{"formula": "elemental ruthenium", "sg": "No. 194", "case": "ordered alloy with Sn substituting for 1 of 16 Ru atoms, neutral Ru15Sn cell of symmetry P-6m2, in tension along [0001], other stresses relaxed", "xc": "r2SCAN", "remark": "run without spin, though a magnetic state lies lower at the highest stress", "length of the most stretched Ru–Ru bond at 0% tensile strain [angstrom]": 2.647, "length of the most stretched Ru–Ru bond at 1% tensile strain [angstrom]": 2.662, "length of the most stretched Ru–Ru bond at 2.5% tensile strain [angstrom]": 2.685, "length of the most stretched Ru–Ru bond at 5% tensile strain [angstrom]": 2.726, "length of the most stretched Ru–Ru bond at 7.5% tensile strain [angstrom]": 2.779, "length of the most stretched Ru–Ru bond at 8.8% tensile strain [angstrom]": 2.828}
{"formula": "amorphous oxide of Ga and Zn in the atomic ratio 1:2", "case": "O atom (bonded to 2 Ga and 1 Zn; to 2 Ga and 2 Zn without the defect; 3.46 Å from the defect) at an O vacancy with one H 3.9 Å away (charge -1; as H on metal; the missing O was bonded to 1 Ga and 3 Zn; the metals nearest to the vacant site are Zn at 1.5 Å, Zn at 1.6 Å, Zn at 1.8 Å, Zn at 2.0 Å and Zn at 3.3 Å)", "xc": "r2SCAN", "remark": "not checked against measurements; a learned potential made the glass; metals trap two of the electrons, and in HSE06 such forms are almost never as stable as charge +1; without the cell's charged background, about 0.2 eV higher per unit of positive charge; with the core hole its sign may differ", "O 1s BE shift (initial state only) vs. mean O BE of the defect-free film [eV]": -0.04, "initial-state oxygen 1s core-electron binding energy minus that of the same atom without the defect [eV]": -0.06}